Simulation summary

[HSE] interstitial H near the SiO2/GaN interfaces on both polar faces, a-SiO2 on N-face GaN(000-1), interface 2, 3.4 Å into the a-SiO2, 1 O neighbours for q = +1, 1 Ga for q = -1 (remark: one site in one model): net spin moment (charge state -1) = 0.00 μB, length of the H atom's shortest bond, to Ga (charge state -1) = 1.538 Å, intrinsic atomic orbital (IAO) charge of the H atom (charge state -1) = -0.17 e